{"formula": "Al2Ga3InN6", "sg": "Pmm2", "xc": "TASK", "calculated direct band gap [eV]": 2.469}